DFT results

Q: What does r2SCAN+rVV10 give for TaO2At (Cmcm)?
A: The principal component of the electric field gradient at the tantalum site is -51.5 ×10²¹ V/m², the EFG asymmetry parameter η at the Ta site is 0.57, the Ta quadrupolar coupling constant CQ (absolute value) is 3950 MHz, the highest zero-field quadrupole resonance frequency of the Ta nuclei is 818 MHz, the principal component of the electric field gradient at the astatine site is -79.5 ×10²¹ V/m² and the EFG asymmetry parameter η at the At site is 0.03.

Q: What does DFT-r2SCAN give for D0c AlPt₃?
A: The principal component of the electric field gradient at the aluminum site is -1.24 ×10²¹ V/m², the EFG asymmetry parameter η at the Al site is 0.00, the Al quadrupolar coupling constant CQ (absolute value) is 4.38 MHz and the highest zero-field quadrupole resonance frequency of the Al nuclei is 1.31 MHz.